Simulation summary

formula; space group; system; theory; remark; surface energy σ [J/m^2]
ordered Mg0.4Cd0.6Te(11-20) slab; R3m, no. 160; 9.2-Å-thick slab; PET-OMAD-S (machine-learned potential); -; 0.3
IrFe2(001) slab; Cmcm, no. 63; 8.0-Å-thick slab; PBEsol; "not the ground state; doubtful"; 2.7
Ta2Ni5; Ibam; (110) surface, 11.0 Å film; HSE06; doubtful: it includes the strain energy of another functional's geometry; 2.4
Pd2Pt4Nb(110) slab; C2/m, no. 12; 10.7-Å-thick slab; PBEsol; -; 2.3
Al2CuPd6(100) slab; Fmmm, no. 69; 4.0-Å-thick slab; HSE12s; doubtful: it includes the strain energy of another functional's geometry; 1.5
potassium manganese chloride(100) slab; P4/mbm, no. 127; 3.4-Å-thick slab; BEEF-vdW; "not the ground state; doubtful: it includes the strain energy of another functional's geometry"; 0.2
PdRu4Si5(101) slab; P4/mmm, no. 123; 11.4-Å-thick slab; HSE06; doubtful: it includes the strain energy of another functional's geometry; 2.3
BaSr2Mg2In2; R-3m; (11-20) surface, 7.8 Å film; SG4; doubtful: it includes the strain energy of another functional's geometry; 0.7
CaInN; P4/nmm; (100) surface, 10.9 Å film; optB88-vdW; doubtful: it includes the strain energy of another functional's geometry; 1.0
ordered Bi2S1.5Se1.5(010) slab; Pmc21, no. 26; 11.5-Å-thick slab; r2SCAN; -; 0.2
YSrSb(100) slab; I4/mmm, no. 139; 9.5-Å-thick slab; PET-OMAD-S (machine-learned potential); -; 0.7
ordered In0.4Ga0.6P(100) slab; I-4m2, no. 119; 4.0-Å-thick slab; r²SCAN+SOC; doubtful: it includes the strain energy of another functional's geometry; 0.6
Ni2UP2(100) slab; I4/mmm, no. 139; 7.4-Å-thick slab; PBEsol; -; 2.1
GaSb; R-3m; (0001) surface, 14.2 Å film; LDA; doubtful: it includes the strain energy of another functional's geometry; 0.8
Au5Cu4Ga2; C2/m; (001) surface, 9.6 Å film; SevenNet-l3i5 (machine-learned potential); -; 0.7
vanadium monoxide(100) slab; P4/nmm, no. 129; 9.8-Å-thick slab; HISS; doubtful: it includes the strain energy of another functional's geometry; -0.4
Sr2P(11-20) slab; R-3m, no. 166; 4.5-Å-thick slab; HISS; doubtful: it includes the strain energy of another functional's geometry; 0.6
AlPd2Pt(101) slab; I4/mcm, no. 140; 11.1-Å-thick slab; BLYP; doubtful: it includes the strain energy of another functional's geometry; 0.9
Y3Ir; Pnma; (100) surface, 10.7 Å film; PET-OMAD-S (machine-learned potential); -; 1.2
Ga3Ni2Mn(101) slab; P4/mmm, no. 123; 10.5-Å-thick slab; MACE-MPA-0 (machine-learned potential); -; 1.5
Mg2LaPd2; I4/mmm; (100) surface, 4.1 Å film; PET-OMat-S (machine-learned potential); -; 0.9
Sc8Y(110) slab; I4/mmm, no. 139; 13.8-Å-thick slab; PBEsol; -; 1.3
Bi2UO6(11-20) slab; P-3m1, no. 164; 7.7-Å-thick slab; r2SCAN; -; 0.5
RhSbS(001) slab; P213, no. 198; 6.0-Å-thick slab; r2SCAN; -; 1.0
AlPt7Ge2(100) slab; I4/mmm, no. 139; 4.0-Å-thick slab; r²SCAN+D3(BJ)-ATM; -; 2.0
GaFeV(110) slab; I4mm, no. 107; 14.1-Å-thick slab; r²SCAN+rVV10; -; 2.2
Hf5Ru4Ni; P4/mmm; (110) surface, 9.0 Å film; HISS; doubtful: it includes the strain energy of another functional's geometry; 2.5
Pb4SSe3; C2/m; (010) surface, 8.6 Å film; LDA; -; 0.4
lithium oxide(110) slab; P42/mnm, no. 136; 9.1-Å-thick slab; optB88-vdW; -; 0.9
Ba3Sr2Pt; Immm; (100) surface, 8.8 Å film; r2SCAN; -; 0.4
Pt2RhGe4(010) slab; C2/m, no. 12; 8.4-Å-thick slab; SevenNet-0 (machine-learned potential); -; 0.9
SrBaSi(100) slab; Pnma, no. 62; 16.8-Å-thick slab; SG4; doubtful: it includes the strain energy of another functional's geometry; 0.6